[RPBE//rev-vdW-DF2] the reaction Al(hfac)Cl2* → AlCl2* + hfac* on Al/Cu-terminated η2-CuAl(001) (axes b < c < a), hfac: hexafluoroacetylacetonate: ETS − EIS, with the adsorbed reactant as initial state = 1.17 eV, apparent activation barrier, referenced to the gas-phase reactant = 0.07 eV
[a collision-limit estimate on r2SCAN-D4//PBE0-D3(BJ)] gas-phase reaction Y(SiH3)Cl2 → YCl2 + SiH3 (remark: not checked against measurements): upper bound on log10(k∞/s⁻¹) at 400 °C = 0.0
[r2SCAN] amorphous In-Ga-Zn-O (In:Ga:Zn = 5:1:6), O atom (bonded to 1 Ga and 2 Zn; 3.20 Å from the defect) at interstitial H (charge +1; as a hydroxyl; nearest metals Ga at 2.6 Å, In at 2.7 Å, In at 2.8 Å, In at 2.9 Å and Zn at 3.3 Å) (remark: such values missed their lab check; a learned potential made the glass): nuclear quadrupole coupling constant C_Q of ¹⁷O = 5.13 MHz, asymmetry ηQ of the quadrupole coupling tensor = 0.81
[r2SCAN] amorphous In-Ga-Zn-O (In:Ga:Zn = 2:1:3), Zn atom (bonded to 5 O; 3.39 Å from the defect) at an O vacancy holding one H (charge +1; as H on metal; the missing O was bonded to 1 In and 2 Zn; nearest metals Zn at 1.8 Å, In at 2.0 Å, Zn at 2.6 Å, Zn at 3.4 Å and Zn at 3.4 Å) (remark: such values missed their lab check; a learned potential made the glass): C_Q(⁶⁷Zn) = 11.1 MHz, asymmetry ηQ of the quadrupole coupling tensor = 0.88
[dielectric-dependent range-separated hybrid r2SCAN] freestanding 1T-ZrS2 monolayer with one In adatom (remark: a shallow level, mostly set by the cell's size; depends on the cell's size; such values missed their lab check): (+/0) level relative to the valence band maximum = 2.19 eV, (+/0) level's depth below the conduction band minimum = 0.67 eV, position of the +1/0 defect transition level relative to E_vac = -5.32 eV
[r2SCAN] amorphous In-Ga oxide (In:Ga = 3:1), Ga atom (bonded to 4 O; to 5 O without the defect; 2.38 Å from the defect) at an O vacancy holding one H (charge +1; as H on metal; the missing O was bonded to 2 In and 2 Ga; nearest metals Ga at 1.9 Å, In at 2.3 Å, Ga at 2.4 Å, In at 2.5 Å and Ga at 3.4 Å) (remark: such values missed their lab check; a learned potential made the glass; the structure isn't a minimum in HSE06; includes a lasting rearrangement of the glass): ⁷¹Ga NMR quadrupolar coupling parameter C_Q = 16.5 MHz, asymmetry ηQ of the quadrupole coupling tensor = 0.52
[HSE06 ΔSCF on r2SCAN+rVV10 geometries] a-HfO2 with OH coverage of 6.7 nm⁻², Si atom (in SiH3; bonded to 3 H, and to O of the surface) of reacted SiH3Cl (split into SiH3 (on O) and Cl (on Hf)), coverage 0.84 per nm² (remark: not checked against measurements; one small patch, and a learned potential made the glass; other products may be lower): Si 2p3/2 core-electron binding energy shift (ΔCEBE) relative to Si attached to 3 H and Cl in an isolated SiH3Cl molecule = -2.16 eV
[transition-state theory on r2SCAN+rVV10] SiO2(0001) (α-quartz) with a surface hydroxyl density of 9.7 nm⁻² in the form of geminal silanols, etch step (*O)2SiF(OH) + HF(g) + NH3(g) → (*O)SiF2(OH) + *OH + NH3(g) (HF breaking the Si-O back bond, with NH3 as the proton's relay), 1.44 nm² cell (remark: this method missed its lab check on barriers): log10 of the rate constant (s⁻¹) from the adsorbed state at 25 °C = -6.3, log10 of the rate constant (s⁻¹) from the adsorbed state at 250 °C = 1.8, log10 of the rate constant (s⁻¹) from the adsorbed state at 600 °C = 6.1
[r2SCAN] BAs [F-43m], in shear on (111) along [1-10], other stresses relaxed (remark: not checked against measurements): γ_eng at τ_peak = 31.5 %
[r2SCAN+rVV10] unsupported ultrathin film of alpha-phase Al2O3 (corundum, R-3c) consisting of 8 cation layers parallel to (01-12), indexed on a 4.8 × 4.8 × 13.0 Å cell, 2×2 cell, bare, doped with 2 Mg for Al and 1 O vacancy per 97 Å² cell, dopants in the middle layers (remark: not checked against measurements): average change in bond vectors upon doping, cation layer 1 counted inward from the surface, mean over both sides = 0.01 Å, average change in bond vectors upon doping, cation layer 2 counted inward from the surface, mean over both sides = 0.02 Å, average change in bond vectors upon doping, cation layer 3 counted inward from the surface, mean over both sides = 0.10 Å, average change in bond vectors upon doping, cation layer 4 counted inward from the surface, mean over both sides = 0.11 Å
[r2SCAN+rVV10] vacuum-separated ZrO2 (111) slab containing 6 cation planes and constructed from the non-centrosymmetric orthorhombic structure (space group Pca2_1), polar axis c, with 1 × (OH⁻ added on the positive face and H⁺ added on the negative face), doped with 2 Gd for Zr and 1 O vacancy per 46 Å² cell, dopants in the middle layers (remark: not checked against measurements; the doped film is only metastable): mean change on doping in the bond vectors of cation layer 1, counted from the polarization's positive face = 0.03 Å, mean change on doping in the bond vectors of cation layer 2, counted from the polarization's positive face = 0.14 Å, mean change on doping in the bond vectors of cation layer 3, counted from the polarization's positive face = 0.62 Å, mean change on doping in the bond vectors of cation layer 4, counted from the polarization's positive face = 0.49 Å, mean change on doping in the bond vectors of cation layer 5, counted from the polarization's positive face = 0.23 Å, mean change on doping in the bond vectors of cation layer 6, counted from the polarization's positive face = 0.10 Å
[RPBE//rev-vdW-DF2] elementary step AlI3(ads) → AlI2(ads) + I(ads) on NiAl(110) terminated by both Al and Ni, at a 1-dimethylamino-2-propoxide precoverage of 2.4 nm⁻², 1.64 nm² cell, dmap: 1-dimethylamino-2-propoxide (remark: the layer has a lower arrangement that the search missed; the saddle has no imaginary mode on a rigid slab; any barrier to entering the layer is left out): apparent activation barrier, referenced to the gas-phase reactant = 0.50 eV
[r2SCAN+rVV10] single Ti adatom on clean α-Al2O3(0001): shortest distance to an O atom at the most stable adsorption site = 2.09 Å, adatom height at the lowest-energy site, relative to the outermost atom of the clean surface = 1.34 Å, Bader charge at the preferred adsorption site = 1.14 e, adatom local spin magnetic moment, magnitude, by Hirshfeld analysis at the energetically most favorable site = 1.77 μ_B
[DD-r2SCAN + one-dimensional multiphonon theory with HSE06 coupling] wurtzite GaN [P6_3mc], Li_Ga–B_Ga pair, net spin 1 μB at charge -1 and 0 μB at charge -2 (remark: from an extrapolated curve; other routes probably dominate; such values missed their lab check badly, and real capture can be far faster): hole capture cross section by direct multiphonon emission at 300 K for the defect in charge state -2 = 6.7e-16 cm²
[PBEsol] 4H-SiC [P6_3mc], Ba_C, 4H polytype, hexagonal (h) C site, charge +2, 2 unpaired electrons (remark: from a small supercell, whose images affect the defect strongly): barium–silicon distance for the 4 closest silicon neighbors = 2.73 Å
[r2SCAN+rVV10//rev-vdW-DF2] reaction Ti(CH3)Cp2* → TiCp2* + CH3* on Si/Ti-terminated Ti5Si3(0001) (remark: the same calculation in rev-vdW-DF2 missed its lab check; run without spin, with rev-vdW-DF2's change with spin added; the program warned about an electronic state; an adsorbate's ring lies on the surface, and has nearly left its metal): ETS − EIS, with the adsorbed reactant as initial state = 0.71 eV
[r2SCAN ΔSCF on HSE06 geometries] SiO2 on 4H-SiC(1-100), Si atom (bonded to 3 C at 1.87 to 1.99 Å; 1.9 Å from the defect's centre; 1.8 Å into the 4H-SiC from the interface) at a C vacancy (charge 0; 3.7 Å into the 4H-SiC from the interface) in a stack (remark: atoms' shifts narrowly missed their lab check; one small model of the interface; the frozen core made Si's shifts 12% too large in test molecules): Si 2p core-level shift (CLS) referenced to the average binding energy inside the 4H-SiC with the defect absent = -0.56 eV
[rev-vdW-DF2] CH3CH(CH3)NH adsorbed on the NiSi (010) facet terminated by nickel and silicon (b axis shortest, c axis longest): total net Bader charge summed over the adsorbate atoms = -0.75 e, ΔΦ upon adsorption (1 adsorbate per 1.16 nm²) = -0.79 eV, highest-frequency harmonic mode of the adsorbate = 3218 1/cm
[RPBE] Mn at the Σ11 (332)[1-10] symmetric tilt grain boundary in bcc Mo, one solute atom per 0.93 nm² (remark: only its sign in r2SCAN was checked against measurements): Rice-Wang strengthening energy per solute atom (positive = strengthening, negative = embrittling), solute in its most stable site on either fracture surface = -0.07 eV
[binary-encounter-Bethe (BEB) theory on Hartree-Fock orbitals with an ωB97M-V threshold] gaseous GaMe(nPr), name: methyl(propyl)gallium (remark: this method missed its lab check): maximum total electron-impact ionization cross section = 14.6 Å²
[r2SCAN] amorphous In-Ga-Zn-O (In:Ga:Zn = 2:1:1), O atom (bonded to 3 In and 1 Zn; 3.08 Å from the defect) at interstitial H (charge -1; as H on metal; nearest metals In at 1.8 Å, In at 2.7 Å, Zn at 2.8 Å, Zn at 2.9 Å and Zn at 3.5 Å) (remark: not checked against measurements; a learned potential made the glass; usually not the lowest form at this charge; without the cell's charged background, about 0.2 eV higher per unit of positive charge; with the core hole its sign may differ): O 1s BE shift (initial state only) vs. mean O BE of the defect-free film = 0.38 eV, O 1s binding energy shift in the initial-state approximation, relative to the same atom without the defect = 0.10 eV
[r2SCAN ΔSCF] h-BN, Va_N–Al_B pair, at the measured lattice, charge +1, atom: B with 2 N at 1.40 to 1.43 Å, 1.5 Å from the defect (remark: such values missed their lab check, which had only other elements): B 1s binding energy shift with respect to the pristine bulk = 1.22 eV, initial-state contribution to the B 1s core-level shift relative to the perfect crystal = 2.17 eV, core-hole screening component of the boron 1s XPS chemical shift vs. the defect-free crystal = -0.95 eV
[rev-vdW-DF2] IrCl(CO)3 on Al/Ir-terminated IrAl(110) with 15.6 preadsorbed Ir atoms per nm², 1.02 nm² cell (remark: this method missed its lab check on clean surfaces; it may split as it lands): E_ads (negative if bound) = -4.09 eV
[HSE06 on r2SCAN geometries] amorphous oxide of In and Zn in the atomic ratio 1:5, O atom (bonded to 1 In and 3 Zn; 3.14 Å from the defect) at an O vacancy holding two H (charge 0; as two H on metals; the missing O was bonded to 2 In and 2 Zn; nearest metals Zn at 2.1 Å, Zn at 2.1 Å, In at 2.2 Å, In at 2.8 Å and Zn at 3.2 Å) (remark: such values missed their lab check; a learned potential made the glass): nuclear quadrupole coupling constant C_Q of ¹⁷O = -1.70 MHz
[HSE06] MgO [Fm-3m], B on Mg's site next to Li on Mg's site, charge -1, spin 1/2, about Cs symmetry, nucleus: Mg with 6 O at 2.04 to 2.14 Å and 1 B at 2.51 Å, 2.51 Å from the atom with the most spin, mean of 2 alike (remark: the isotropic part lacks core polarization): isotropic HFCC of magnesium-25 = -3.81 MHz, anisotropic ²⁵Mg hyperfine coupling constant b (A∥ = a + 2b) = -0.14 MHz
[LDA] Mg-doped rutile TiO2 with 1 Mg replacing Ti and 1 O vacancy per 8 formula units, lowest arrangement found, (110) film clamped to the lattice of MoO2, space group P1 (remark: not checked against measurements; for one orientation of the dopants; the film keeps a shear from its dopants' order): basal-parameter misfit strain imposed on the film plane (+ tensile, − compressive) = 5.46 %, in-plane lattice-mismatch strain via c (negative if compressive) = -6.57 %
[r2SCAN+rVV10] layered hexagonal (held flat) Al0.75Sc0.25N with Hf on 6.25% of the cation sites and compensating vacancies on 2.08% of the cation sites, clamped to the wurtzite phase's (0001) plane at 0% biaxial strain, one quasi-random Al32Sc12Hf3N48 cell (remark: not checked against measurements): total energy difference with respect to the wurtzite-phase film = 196.7 meV per formula unit
[rev-vdW-DF2] atomic I adsorbed on Co/Si-terminated CoSi(100) precovered with 3.2 Me-amd per nm², 1.56 nm² cell, Me-amd: N,N'-dimethylacetamidinate (remark: the layer has a lower arrangement that the search missed): d(I_ads–Co_surf), shortest = 2.64 Å, d(I_ads–Si_surf), shortest = 3.11 Å
[r2SCAN] bixbyite In2O3, O_i–Mo_In pair, charge +1, on the In site with 6 O at 2.13 to 2.23 Å (remark: such values missed their lab check): initial-state O 1s BE shift vs. pristine bulk (one atom at 3.2 Å from the defect center, lower-valued of 2 distinct environments there) = 0.17 eV, initial-state O 1s core-level binding energy shift relative to the pristine crystal for an atom 3.2 Å from the defect center (higher value of 2 inequivalent site types at that distance) = 0.34 eV, initial-state O 1s core-level binding energy shift relative to pristine bulk for an atom 3.4 Å from the defect center (3rd highest value among 3 inequivalent site types at that distance) = -0.02 eV, initial-state O 1s core-level shift (ΔBE) from pristine bulk for one atom in the shell 3.4 Å from the defect center, ranked 2nd of the shell's 3 site classes by decreasing value = 0.36 eV, initial-state ΔEB(O 1s), defective minus perfect crystal, for a single atom 3.4 Å from the defect centre (highest signed value of 3 site types there) = 0.52 eV, initial-state O 1s core-level binding energy shift relative to the pristine crystal for an atom 3.6 Å from the defect center = 0.38 eV
[r2SCAN] amorphous oxide of Ga and Zn in the atomic ratio 1:2, O atom (bonded to 1 Ga and 2 Zn; 3.10 Å from the defect) at an O vacancy holding two H (charge +2; as one H on metal and a hydroxyl; the missing O was bonded to 1 Ga and 3 Zn; nearest metals Zn at 1.7 Å, Zn at 2.0 Å, Zn at 2.9 Å, Ga at 3.0 Å and Zn at 3.1 Å) (remark: such values missed their lab check; a learned potential made the glass; includes a lasting rearrangement of the glass): nuclear quadrupole coupling constant C_Q of ¹⁷O = 3.84 MHz, asymmetry ηQ of the quadrupole coupling tensor = 0.85
[HSE06 ΔSCF] SiO2 on Si3N4, Si atom (bonded to 1 O at 1.64 Å and 3 N at 1.71 to 1.77 Å; 3.1 Å from the defect's centre; 1.7 Å into the amorphous Si3N4 from the interface) at an N dangling bond (backed by two Si) with Se in place of the N (charge +1; spin moment 1 μB; 4.2 Å into the amorphous Si3N4 from the interface) in a stack (remark: atoms' shifts narrowly missed their lab check; one small model of the interface; the mean of any spin-split line; the frozen core made Si's shifts 12% too large in test molecules): silicon 2p binding energy minus its average over the interior of the amorphous Si3N4 lacking the defect = 0.88 eV
[r2SCAN on r2SCAN+rVV10 geometries] AlN(0001) surface with three F atoms per four surface Al atoms, C atom (bonded to 3 H and N; C-N 1.51 Å) of intact adsorbed SiMe3(NMe2), coverage 1.00 per nm² (remark: the slab has an unscreened polarization field; a bond of the surface opens): atoms-in-molecules (AIM) charge on C in the ground state = 0.16 e, C Bader charge (core-hole state, incl. hole charge) = -0.85 e, adsorbate Bader electron gain in the core-hole state (overstates charge transfer) = 0.13